{"compound": "intermetallic LaRh₂Cu₄", "space_group": "I4/mmm, #139", "method": "DFT-PBEsol", "electronic DOS in a window of about ±0.4 eV centered on the Fermi energy [states/eV per atom]": 0.754}
{"compound": "intermetallic HfNbAu", "space_group": "P4/nmm, #129", "method": "DFT-PBEsol", "electronic DOS in a window of about ±0.4 eV centered on the Fermi energy [states/eV per atom]": 0.758}